First-principles data

1. Ca3In2N4 (C2/c): r2SCAN meta-GGA clamped-ion dielectric permittivity ε(∞) 6.47, frequency of the lowest Γ-point optical mode 57 cm^-1, max. Gamma-point phonon frequency (incl. LO/TO splitting) 652 cm^-1, mean polar phonon frequency 130 cm^-1
2. SnF (P6/mmm): vdW-DF-cx atomic volume 24 Å3/atom